Relaxed structures from a DFT study of N on O's site near the interface of SiO2 on the polar faces of GaN

They can include metastable forms and reference structures, such as a clean host or a free molecule. Learned potentials proposed many of the starting structures, and made any amorphous part.

A periodic cell (Ga158H12N151O145Si66, net moment 1 μB), relaxed in HSE06:
532
Lattice="11.0371 11.4701 0 -11.9201 11.4701 0 0.483 -0.349 25.1699" pbc="T T T"
N -9.174 8.861 0.446
N 2.308 8.861 0.444
N -3.019 7.217 0.513
N -3.461 18.688 0.514
N -6.885 11.127 0.617
N 4.593 11.128 0.619
N -2.096 4.197 0.708
N 3.225 5.745 0.724
N 0.121 6.494 0.726
N -6.067 8.023 0.698
N 5.411 8.023 0.7
N -2.539 15.667 0.708
N 2.782 17.215 0.724
N -0.322 17.963 0.727
N -0.766 9.577 0.831
N -5.673 16.362 0.752
N 5.806 16.362 0.751
N -1.211 21.046 0.834
N -1.167 1.202 0.915
N 1.01 3.48 0.858
N -3.759 10.364 0.857
N 7.719 10.365 0.858
N -10.031 11.942 0.857
N 1.451 11.943 0.85
N -1.608 12.671 0.914
N -4.724 13.407 0.908
N 6.754 13.408 0.908
N 0.568 14.95 0.857
N -7.81 14.202 0.974
N 3.668 14.201 0.972
Ga -7.405 9.36 1.226
Ga 4.074 9.361 1.228
Ga -3.466 5.446 1.268
Ga 1.883 7.076 1.271
Ga -1.223 7.749 1.26
Ga -4.28 8.557 1.33
Ga 7.198 8.558 1.332
Ga -10.45 10.101 1.323
Ga 1.032 10.101 1.318
Ga -3.908 16.916 1.268
Ga 1.44 18.544 1.272
Ga -1.666 19.218 1.26
Ga -2.503 2.446 1.443
Ga 2.763 4.007 1.442
Ga -0.355 4.753 1.369
Ga 4.998 6.213 1.379
Ga -5.163 11.595 1.395
Ga 6.316 11.596 1.397
Ga -8.203 12.364 1.362
Ga 3.277 12.365 1.365
Ga -2.944 13.915 1.443
Ga 2.322 15.476 1.441
Ga -0.797 16.221 1.369
Ga 4.556 17.683 1.376
Ga 0.562 1.715 1.505
Ga -2.023 10.901 1.499
Ga 9.454 10.902 1.499
Ga 0.123 13.184 1.502
Ga -6.042 14.667 1.531
Ga 5.436 14.668 1.53
N -1.229 7.785 3.247
N -7.389 9.327 3.224
N 4.089 9.328 3.226
N -1.672 19.255 3.248
N -0.334 4.734 3.324
N -3.422 5.506 3.257
N -6.495 6.265 3.316
N 4.984 6.266 3.318
N 1.897 7.057 3.253
N -4.291 8.544 3.282
N 7.187 8.545 3.284
N -10.459 10.079 3.284
N 1.021 10.079 3.281
N -8.244 12.37 3.339
N 3.234 12.369 3.34
N -0.776 16.203 3.325
N -3.864 16.976 3.258
N 1.455 18.526 3.253
N 0.581 1.687 3.423
N -2.529 2.449 3.394
N 2.764 3.989 3.374
N -2.062 10.854 3.421
N 9.415 10.855 3.421
N -5.171 11.6 3.352
N 6.308 11.6 3.354
N 0.14 13.156 3.422
N -2.97 13.918 3.393
N -6.054 14.671 3.443
N 5.423 14.671 3.442
N 2.323 15.457 3.373
Ga 0.119 6.533 3.906
Ga -2.974 7.27 3.937
Ga -6.067 8.058 3.924
Ga 5.411 8.059 3.926
Ga -9.132 8.825 3.932
Ga 2.346 8.825 3.934
Ga -0.737 9.55 3.948
Ga 2.772 17.25 3.95
Ga -0.324 18.002 3.905
Ga -3.416 18.74 3.939
Ga -1.18 21.019 3.948
Ga -1.193 1.18 4.026
Ga 0.997 3.484 3.999
Ga -2.106 4.251 3.964
Ga -5.165 5.007 3.981
Ga 3.213 5.781 3.952
Ga -3.844 10.323 3.972
Ga 7.634 10.324 3.974
Ga -6.937 11.088 3.963
Ga 4.541 11.088 3.966
Ga -10.012 11.856 3.967
Ga 1.467 11.854 3.969
Ga -1.633 12.649 4.025
Ga -4.731 13.38 4.012
Ga 6.747 13.381 4.012
Ga -7.839 14.159 4.005
Ga 3.639 14.159 4.006
Ga 0.556 14.952 3.999
Ga -2.548 15.72 3.965
Ga -5.607 16.477 3.982
N 0.995 3.468 5.929
N -2.109 4.251 5.914
N -5.176 5.007 5.927
N 3.226 5.769 5.897
N 0.127 6.528 5.878
N -2.975 7.281 5.899
N -6.055 8.054 5.895
N 5.423 8.056 5.897
N -9.13 8.832 5.893
N 2.349 8.833 5.895
N -0.731 9.561 5.901
N -3.845 10.326 5.925
N 7.634 10.327 5.928
N -6.936 11.093 5.925
N 4.543 11.093 5.928
N -10.027 11.855 5.919
N 1.452 11.853 5.921
N -4.748 13.39 5.946
N 6.731 13.391 5.947
N 0.554 14.936 5.929
N -2.551 15.72 5.914
N -5.618 16.478 5.928
N 2.785 17.237 5.895
N -0.317 17.996 5.877
N -3.417 18.751 5.901
N -1.174 21.03 5.899
N -1.635 12.638 5.971
N 9.843 12.638 5.97
N -7.845 14.169 5.953
N 3.633 14.166 5.955
Ga -0.332 4.737 6.53
Ga 1.905 7.045 6.508
Ga -1.21 7.794 6.535
Ga -2.066 10.822 6.542
Ga 9.414 10.823 6.542
Ga -2.982 13.927 6.535
Ga 8.497 13.928 6.534
Ga -0.775 16.205 6.529
Ga 1.462 18.512 6.503
Ga -1.652 19.264 6.535
Ga 0.593 1.677 6.563
Ga 2.748 4 6.554
Ga -3.427 5.514 6.59
Ga 4.982 6.277 6.572
Ga -4.292 8.55 6.567
Ga 7.185 8.55 6.569
Ga -7.368 9.314 6.571
Ga 4.109 9.315 6.576
Ga 1.015 10.083 6.577
Ga -5.166 11.602 6.564
Ga 6.312 11.603 6.566
Ga -8.271 12.367 6.553
Ga 3.207 12.365 6.558
Ga 0.153 13.145 6.567
Ga -6.064 14.692 6.553
Ga 5.414 14.691 6.554
Ga 2.307 15.468 6.555
Ga -3.869 16.984 6.59
Ga 4.54 17.746 6.569
Ga 0.572 21.554 6.571
N 1.927 7.05 8.437
N 1.484 18.515 8.43
N 0.606 1.669 8.519
N 2.716 4.011 8.494
N -0.339 4.717 8.473
N 4.988 6.275 8.534
N -1.219 7.797 8.487
N -4.284 8.556 8.531
N 7.194 8.556 8.533
N -7.354 9.314 8.546
N -2.048 10.81 8.49
N 9.435 10.81 8.49
N -5.158 11.608 8.519
N 6.322 11.61 8.521
N -8.279 12.372 8.503
N 3.199 12.368 8.509
N 0.166 13.135 8.524
N -3 13.924 8.461
N 8.48 13.926 8.46
N -6.078 14.7 8.499
N 5.399 14.699 8.5
N 2.274 15.48 8.495
N -0.782 16.184 8.472
N 4.545 17.742 8.531
N -1.659 19.268 8.488
N 0.573 21.562 8.546
N -3.449 5.509 8.552
N 4.124 9.316 8.551
N 1.015 10.089 8.555
N -3.89 16.979 8.553
Ga 0.157 6.522 8.999
Ga -1.653 12.642 9.007
Ga 9.826 12.644 9.006
Ga -0.285 17.989 8.996
Ga -2.107 4.222 9.124
Ga -6.935 11.132 9.117
Ga 4.547 11.131 9.126
Ga -4.758 13.418 9.123
Ga 6.723 13.421 9.122
Ga -7.872 14.199 9.056
Ga 3.605 14.195 9.059
Ga -2.55 15.691 9.124
Ga 1.889 20.265 9.136
Ga 0.974 3.461 9.182
Ga 3.214 5.773 9.172
Ga -2.97 7.283 9.194
Ga -6.019 8.024 9.2
Ga 5.456 8.029 9.208
Ga 2.334 8.797 9.155
Ga -0.736 9.543 9.2
Ga -3.808 10.34 9.159
Ga 7.674 10.341 9.156
Ga -10.014 11.866 9.221
Ga 1.465 11.861 9.232
Ga 0.532 14.928 9.181
Ga -5.659 16.456 9.236
Ga 5.821 16.455 9.235
Ga 2.771 17.242 9.172
Ga -3.411 18.754 9.192
Ga -1.173 21.013 9.2
N 0.219 6.524 10.865
N -1.689 12.654 10.883
N 9.792 12.655 10.882
N -7.934 14.228 10.939
N 3.541 14.222 10.941
N -0.223 17.989 10.861
N -2.123 4.208 11.061
N 3.229 5.764 11.093
N 2.375 8.805 11.11
N -3.743 10.369 11.106
N 7.744 10.369 11.101
N -6.948 11.15 11.098
N 4.542 11.153 11.107
N -4.798 13.426 11.07
N 6.686 13.433 11.069
N -2.567 15.676 11.061
N 2.782 17.235 11.095
N 1.929 20.271 11.084
N 0.895 3.431 11.203
N -2.974 7.269 11.172
N -5.998 8.051 11.219
N 5.48 8.057 11.226
N -0.701 9.486 11.229
N 0.451 14.897 11.202
N -5.707 16.427 11.249
N 5.772 16.427 11.248
N -3.412 18.741 11.168
N -1.129 20.956 11.241
N -9.991 11.876 11.274
N 1.487 11.866 11.299
Ga -7.353 9.34 11.46
Ga 4.129 9.351 11.5
Ga -0.378 4.845 11.599
Ga -0.82 16.311 11.597
Ga 0.434 1.574 11.692
Ga -1.136 7.598 11.662
Ga -1.946 10.908 11.663
Ga 9.541 10.91 11.661
Ga -5.125 11.63 11.688
Ga 6.365 11.636 11.683
Ga -8.175 12.517 11.722
Ga 3.31 12.512 11.742
Ga -0.01 13.04 11.694
Ga -3.001 13.884 11.651
Ga 8.482 13.887 11.655
Ga -6.203 14.589 11.714
Ga 5.275 14.59 11.709
Ga -1.574 19.066 11.658
Ga 2.715 3.998 11.78
Ga -3.461 5.448 11.766
Ga 1.894 6.993 11.779
Ga 2.271 15.466 11.778
Ga -3.903 16.92 11.761
Ga 1.449 18.47 11.773
Ga -4.212 8.621 11.876
Ga 7.271 8.624 11.869
Ga 1.072 10.022 11.928
Ga 0.654 21.505 11.915
Ga 4.911 6.271 11.953
Ga 4.468 17.737 11.952
O -1.299 17.509 13.049
O -0.857 6.04 13.052
O -0.969 11.805 13.169
O 10.54 11.812 13.164
O -7.042 13.522 13.198
O 4.429 13.535 13.197
H 2.729 3.927 13.309
H 1.683 6.879 13.289
H 2.275 15.406 13.308
H 1.222 18.413 13.286
O -5.28 11.312 13.428
O 6.28 11.385 13.435
O -2.979 13.467 13.415
O 8.536 13.475 13.418
O -3.293 5.295 13.555
O -3.742 16.783 13.551
O -4.08 8.952 13.666
O 7.401 8.971 13.656
O 1.281 9.643 13.687
O -9.998 9.776 13.66
O 4.777 6.401 13.78
O 4.341 17.846 13.778
Si -1.877 5.575 14.242
Si -2.101 12.403 14.237
Si 9.41 12.406 14.237
Si -2.324 17.049 14.237
Si -4.41 10.367 14.387
Si 7.105 10.391 14.377
N 3.599 10.541 14.746
O -2.987 11.131 14.729
O 8.541 11.122 14.733
Si -6.969 13.885 14.803
Si 4.494 13.906 14.798
O 3.089 8.026 14.941
O -8.32 8.077 14.911
Si 2.286 9.427 14.914
Si -9.097 9.492 14.948
O -5.878 15.102 14.883
O 5.606 15.099 14.885
O -1.334 4.256 14.976
O -7.936 10.636 14.979
O -1.795 15.72 14.962
Si 3.916 6.647 15.121
Si 3.479 18.138 15.112
O 2.826 5.446 15.314
O -1.871 6.822 15.274
O -8.423 14.352 15.331
O 3.045 14.398 15.315
O 2.355 16.962 15.305
O -2.308 18.29 15.275
O -0.882 1.68 15.459
O -1.342 13.152 15.45
O 0.975 3.495 15.699
O -5.374 10.243 15.696
O 6.128 10.262 15.683
O -6.49 12.662 15.731
O 4.922 12.667 15.729
O 0.522 14.977 15.679
Si -0.591 3.202 15.941
Si 2.491 3.995 15.935
Si 4.744 11.066 15.935
Si -1.043 14.674 15.928
Si 2.03 15.504 15.919
O -4.117 5.828 16.034
Si -6.737 11.076 15.979
O -4.557 17.296 16.034
Si -5.153 15.772 16.17
Si 6.327 15.774 16.171
O 1.509 9.598 16.308
O 1.083 21.025 16.302
Si -2.969 6.93 16.441
Si -3.409 18.398 16.44
O -6.704 6.763 16.528
O 4.775 6.765 16.532
O -3.304 8.503 16.674
O 8.181 8.503 16.665
O -4.03 14.753 16.709
O 7.452 14.756 16.708
O -1.004 9.862 16.858
O -1.425 21.314 16.855
O -6.303 15.902 17.307
O 5.176 15.901 17.307
O 4.229 10.791 17.447
O -1.142 3.331 17.475
O 2.631 4.094 17.518
Si -2.477 9.638 17.498
Si 0.466 9.589 17.513
Si 9.018 9.632 17.488
O -7.222 10.804 17.495
O -1.584 14.807 17.466
O 2.166 15.597 17.501
Si 0.045 21.043 17.51
O -3.393 10.956 17.693
O 8.113 10.959 17.675
Si 4.821 17.394 17.85
Si 5.262 5.922 17.854
O -2.372 6.447 17.864
O -2.814 17.919 17.864
Si -2.671 3.188 18.05
Si -3.11 14.66 18.048
O 0.516 8.158 18.292
O 0.086 19.62 18.304
O -10.586 10.779 18.53
O 0.876 10.788 18.536
O -4.885 6.416 18.682
O 6.594 6.416 18.685
O -3.354 13.277 18.825
O 8.109 13.275 18.821
Si 2.741 4.852 18.919
O 4.055 5.806 18.915
Si 2.3 16.327 18.915
O 3.614 17.281 18.912
O -2.104 9.198 19.017
O 9.372 9.188 19.01
Si -7.044 11.286 19.028
Si 4.426 11.266 18.985
Si -3.919 11.778 19.002
Si 7.559 11.768 18.98
O -3.131 4.347 19.094
Si -3.353 5.955 19.059
O 5.969 11.707 19.12
O -3.571 15.819 19.093
Si -3.793 17.426 19.059
O 1.45 5.789 19.191
O -5.505 11.738 19.175
O 1.013 17.256 19.22
O -7.933 12.62 19.278
O 3.544 12.603 19.251
Si 0.979 7.286 19.582
Si 0.545 18.757 19.599
O 2.468 15.102 19.933
O 2.892 3.644 19.961
O -7.464 10.042 20.006
O 4.012 10.027 19.974
Si -10.735 11.317 20.058
Si 0.746 11.32 20.066
O 2.257 8.029 20.228
O 1.822 19.502 20.245
O 1.643 1.383 20.279
O -3.327 11.079 20.345
O 8.14 11.07 20.328
O 1.212 12.854 20.283
Si 2.693 13.547 20.267
Si -8.8 13.556 20.286
O -2.887 6.613 20.448
Si -2.049 10.101 20.366
Si 9.423 10.098 20.355
O -3.325 18.082 20.449
O -0.786 11.095 20.504
O 10.686 11.093 20.482
O -0.259 7.126 20.637
O -0.698 18.602 20.649
Si -8.616 9.364 20.939
Si 2.866 9.356 20.923
O -9.811 10.445 21.048
O 1.679 10.444 21.042
Si -1.719 7.356 21.288
Si -2.161 18.83 21.291
O -2.007 8.941 21.474
O -2.455 20.414 21.47
O 3.539 13.646 21.637
O -7.967 13.65 21.664
O 3.246 8.913 22.445
O -6.569 11.515 22.353
O 4.908 11.507 22.354
O -8.237 8.926 22.463
O -1.832 6.757 22.814
Si -7.093 12.952 22.809
Si 4.393 12.952 22.799
O -2.276 18.23 22.816
O -5.752 8.965 23.425
O 5.725 8.966 23.43
O 4.935 4.503 23.503
O 1.14 7.651 23.523
O 4.49 15.965 23.507
O 0.694 19.12 23.526
O -1.684 2.244 23.624
O -3.11 4.422 23.648
O -0.418 4.611 23.553
O 2.339 5.046 23.571
O -5.888 13.725 23.574
O -2.126 13.712 23.624
O 5.6 13.723 23.563
O -3.554 15.889 23.647
O -0.861 16.08 23.552
O 1.896 16.517 23.571
O 1.122 1.183 23.748
O -4.505 6.572 23.663
O 6.973 6.573 23.665
O 0.68 12.648 23.743
O 4.273 6.926 23.82
O -3.16 8.642 23.84
O 8.317 8.644 23.841
Si 2.313 8.699 23.776
Ga -5.875 10.705 23.793
O -1.57 10.656 23.845
Ga 5.605 10.706 23.797
O 9.908 10.658 23.846
O -4.131 11.226 23.826
O 7.348 11.228 23.826
O 3.834 18.393 23.817
Si 1.861 20.172 23.787
Ga 0.777 5.903 23.936
Si -2.951 7.056 23.942
O -9.814 10.203 23.883
O 1.686 10.205 23.872
O 3.253 12.532 23.943
Ga 0.333 17.372 23.937
Si -3.394 18.529 23.945
O -8.223 12.516 23.956
Ga -5.314 15.482 23.97
Ga 6.166 15.48 23.967
Ga -0.623 0.899 24.111
Si -1.681 3.78 24.055
Si 3.785 5.394 24.098
Si -5.741 7.565 24.099
Si 5.737 7.566 24.102
Ga -1.064 12.367 24.11
Si -2.124 15.249 24.055
Si 3.343 16.862 24.098
Si -3.034 10.172 24.26
Si 8.445 10.173 24.261
Si -9.602 11.751 24.269
Si 1.883 11.754 24.262
H 1.504 3.075 25.007
H -0.341 9.348 24.987
H 1.062 14.547 25.005
H -0.784 20.819 24.99
H -4.27 13.022 25.054
H 7.209 13.021 25.054
H -7.248 13.868 25.13
H 4.225 13.865 25.127
